BaGdCo2O5 [P4/mmm] by r2SCAN+U -> Im ε_inter at ħω = 3 eV 1.6, Im ε_inter at ħω = 5 eV 1.6
RbPb2F7 [Cmmm] by DFT (r2SCAN) -> Im ε_inter at ħω = 0.5 eV 3.0, Im ε_inter at ħω = 0.75 eV 5.4, Im ε_inter at ħω = 1 eV 1.7, Im ε_inter at ħω = 1.25 eV 0.85, Im ε_inter at ħω = 1.5 eV 0.53, Im ε_inter at ħω = 2 eV 0.12
YScGe [P-62m] by DFT (r2SCAN) -> Im ε_inter at ħω = 3 eV 12, Im ε_inter at ħω = 5 eV 7.8
Sc6AsN2S3 [C2/m] by DFT (r2SCAN) -> Im ε_inter at ħω = 3 eV 5.3, Im ε_inter at ħω = 5 eV 8.2